{"compound": "CaPtPb2O6", "space_group": "Cmmm", "system": "at a pressure of 7.5 GPa", "method": "r2SCAN meta-GGA", "average volume per atom [Å³/atom]": 13.4}